SrCaHf$_{2}$O$_{6}$ (strontium calcium hafnium oxide) (Fm$\bar{3}$m); r²SCAN (remark: doubtful: it includes the strain energy of another functional's geometry); formation energy from the elements: -3.65 eV atom⁻¹
HfPtS2Se2 (P2/m); PBE+D3(BJ); formation energy from the elements: -0.89 eV atom⁻¹
21R-SiC (R3m); PET-MAD-S 1.6 (machine-learned potential); formation energy from the elements: 0.47 eV atom⁻¹; vs observed: SiC (3C, F-43m): formation enthalpy = -66.9 kJ/mol (300 K)
GeSiCSn (R3m); r²SCAN (remark: doubtful: it includes the strain energy of another functional's geometry); formation energy from the elements: 0.27 eV atom⁻¹